## rhombohedral BaInRh2 [R-3m], (10-10) surface, t_film = 6.7 Å
HSE06 results
density of states within about 0.2 eV of the Fermi energy: 0.396 states/eV per atom

## tetragonal Ge2La2Sn [P4/mbm], lead at the tin position, 1 out of 6
PBEsol results
density of states within about 0.4 eV of the Fermi energy: 0.454 states/eV per atom

## NiAl2O4 [I41/amd]
r2SCAN-L results
density of states within about 0.4 eV of the Fermi energy: 0.424 states/eV per atom
spin polarization around the Fermi energy: -100 %
maximum spin magnetic moment on a single atom: 1.600 μB

## TaV2 Laves phase [Fd-3m], cadmium at the vanadium position, 1 out of 16
vdW-DF-cx results
density of states within about 0.4 eV of the Fermi energy: 0.950 states/eV per atom

## triclinic As3In4Na4P [P1]
PBEsol results
remark: doubtful
ε_s: 20.0

## YZnGa2 [P4/mmm], Lu substituting for Y, 1 in 8
r²SCAN results
substitutional energy: 0.09 eV

## tetragonal AgPdSc2 [P4/mmm], (110) surface, t_film = 7.0 Å
vdW-DF3-opt2 results
work function φ: 3.72 eV

## orthorhombic GeHfMo [Pnma], (100) surface, t_film = 10.4 Å
r²SCAN results
calculated E_g: 0.00 eV

## orthorhombic CoCrP [Pnma]
PBEsol results
density of states within about 0.4 eV of the Fermi energy: 1.027 states/eV per atom
spin polarization around the Fermi energy: 21.14 %
maximum spin magnetic moment on a single atom: 1.137 μB

## tetragonal Ca2Cu4P5Pd2 [I4/mmm], neutral calcium vacancy, 26 atoms/cell
r²SCAN results
density of states within about 0.4 eV of the Fermi energy: 0.336 states/eV per atom

## triclinic BaCu2O8Sr [P1]
r²SCAN results
remark: doubtful: two programs disagree under PBEsol
hole eff. mass (directional harmonic avg.): 2.789 m₀

## hexagonal Al3CoNb2 [P6_3/mmc], (10-10) surface, t_film = 8.9 Å
PBEsol results
surface energy: 2.17 J m-2

## cubic FeW3 [Fm-3m], (110) surface, t_film = 4.4 Å
rVV10 results
net spin moment: 0.31 μB/atom

## tetragonal CoRh [I4_1/amd]
PET-OMat-S (machine-learned potential) results
lowest q = 0 optical phonon frequency ν_opt (minus sign if imaginary): 170.7 1/cm

## tetragonal AlRh6V [P4/mmm], gold at the rhodium position (site 2 of 2), 1 out of 24
PBEsol results
substitutional energy: 0.41 eV

## tetragonal AgZnZr4 [P4/mmm], neutral zirconium vacancy (13-fold site), 24 atoms/cell
r2SCAN+D3(BJ)-ATM+SOC results
density of states within about 0.4 eV of the Fermi energy: 0.756 states/eV per atom

## YZn12 [C2/m]
r2SCAN+SOC results
density of states within about 0.4 eV of the Fermi energy: 0.202 states/eV per atom

## cubic LuNaO8Pd6 [Pm-3], neutral interstitial oxygen, 32-atom cell, chemical potentials of the pure elements
HSE06 results
remark: doubtful: it includes the strain energy of another functional's geometry
formation enthalpy: 2.56 eV

## trigonal CaO8Zn7 [P3m1]
MACE-MPA-0 (machine-learned potential) results
bulk elastic modulus: 116 GPa

## NaO3Cl [P213], Mg substituting for Na, 1 in 8
AM05 results
M_tot per cell: 0.996 μB
maximum spin magnetic moment on a single atom: 0.102 μB

## monoclinic CaO4W [C2/c], hafnium at the calcium position, 1 out of 4
SOGGA results
remark: doubtful: the moment doesn't fit the electron count, so bands are partly filled on this k-mesh
calculated maximum gap around the Fermi energy: 2.831 eV
calculated energy separation between the highest filled and lowest empty states: 0.000 eV

## monoclinic BBaBiO4 [C2/m]
r²SCAN results
electron effective mass m*: 0.78 m₀

## rhombohedral KRhTe2 [R-3m], manganese at the rhodium position, 1 out of 7
r²SCAN results
substitutional energy: 0.11 eV

## rhombohedral InScSe2 [R3m], (11-20) surface, t_film = 3.8 Å
MVS results
calculated direct band gap: 2.295 eV

## monoclinic As2K2Pt [C2/c], neutral platinum vacancy, 30 atoms/cell
r²SCAN results
calculated maximum gap around the Fermi energy: 1.028 eV
calculated energy separation between the highest filled and lowest empty states: 1.028 eV

## LaSc2Ga2 [I4/mmm], neutral Ga-on-La antisite, 25-atom cell
PBEsol results
density of states within about 0.4 eV of the Fermi energy: 1.094 states/eV per atom

## trigonal Ge8SiSn3 [P3m1], gallium at the silicon position, 1 out of 4
r2SCAN+D3(BJ)-ATM results
remark: doubtful
substitutional energy: -0.31 eV

## trigonal AlGa7S3Se5 [P3m1], neutral sulfur vacancy (site 2 of 3), 48 atoms/cell
LDA results
calculated maximum gap around the Fermi energy: 0.381 eV
calculated energy separation between the highest filled and lowest empty states: 0.381 eV

## YInO3 [P63cm], W substituting for In, 1 in 6
PBEsol results
remark: doubtful: the moment doesn't fit the electron count, so bands are partly filled on this k-mesh
M_tot per cell: 0.862 μB
maximum spin magnetic moment on a single atom: 0.301 μB

## Hg2SiS4 [I-42m], (101) surface, 5.0 Å film
LDA results
ionization potential (IP): 6.34 eV

## orthorhombic AtHfN [Pmmn]
rVV10 results
ΔE_f: -1.42 eV/atom

## orthorhombic MoNb2Si8W [Cmm2], neutral niobium vacancy (site 1 of 2), 36 atoms/cell
PBEsol results
density of states within about 0.4 eV of the Fermi energy: 0.319 states/eV per atom